Computed values

Compound  System  Theory  Remark  ¹⁷O quadrupole coupling constant (C_Q) [MHz]  EFG tensor asymmetry
low-density amorphous InGaZnO<sub>4</sub> (5.24 g/cm³)  O atom (bonded to 1 In and 2 Ga; 2.87 Å from the defect) at an O vacancy holding two H (charge 0; as two H on metals; the missing O was bonded to 2 In and 1 Ga; nearest metals Ga at 1.8 Å, In at 2.3 Å, In at 2.4 Å, Ga at 3.2 Å and Ga at 3.4 Å)  r2SCAN  such values missed their lab check; a learned potential made the glass  5.14  0.66